With r2SCAN with HSE06 band edges, we obtain for a boron dopant on a scandium site in monoclinic Al7ScN8 in Cm (ordered alloy, at the chemical-potential limit that minimizes the defect formation energy, μ_B = -1.72 eV and μ_Sc = -3.33 eV referenced to the elements) (remark: the host itself is unstable; the chemical potentials are unsure; not checked against measurements) a formation energy at the VBM for charge state +2 of 0.02 eV.
Calculations on a manganese dopant on a strontium site in Aurivillius-phase strontium bismuth tantalate in Cmc2_1 (Δμ_i = 0 for all elements, relative to the elemental phases) with HSE06 hybrid DFT (remark: an unsure finite-size correction; a hybrid suits this metal reservoir poorly; not checked against measurements) yield a formation energy at the VBM for charge state +5 of -0.20 eV.